Simulation summary

[r²SCAN] monoclinic RbInGeCl₆ [P2₁/c]: mean atomic volume = 30.1 Å³/atom
[r²SCAN] trigonal ScTi₃N₅ [P3m1]: mean atomic volume = 10.8 Å³/atom
[r2SCAN+rVV10] tetragonal Cr₃Mn₂ [P4̄2₁m], (111) face: surface energy per unit area = 2.11 J m⁻²
[r2SCAN+U] Zn6Fe23O40 [Cm]: magnetization M = 1.10 μB per atom
[r²SCAN] triclinic Sr₃NiZn₂Sb₄ [P1̄]: magnetization M = 0.00 μB per atom
[r2SCAN+DMFT at 600 K] monoclinic Sr₂IrO₅ [P2₁/c], double counting: following, kelvin: 600: relative DMFT spectral weight of the magnetic ions at the poorer gap edge (taken as 0 for no gap or a gap set by a wide band) = 0.00 %
[r²SCAN] cubic LiBeN [F4̄3m]: bulk elastic modulus = 164 GPa
[r²SCAN] triclinic HfV₆Rh [P1]: formation energy = -0.21 eV per atom
[r2SCAN+rVV10] triclinic AsTeF [P1̄]: theoretical E_g (direct) = 0.52 eV
[HSE06] rhombohedral CsGa₃Te₈Cl₁₂ [R32]: theoretical E_g (direct) = 2.28 eV, theoretical band-gap energy (incl. SOC) = 2.00 eV
[r2SCAN+rVV10] Mn2Al3 [I4/mmm]: density ρ = 4.49 g/cm³, formation energy with respect to competing phases = 35 meV per atom, cohesive energy (E_coh) = 3.89 eV per atom, N(E_F) = 0.34 per eV per atom
[PBEsol] tetragonal K₂Cu₄Fe₂S₅ [I4/mmm]: mean atomic volume = 16.5 Å³/atom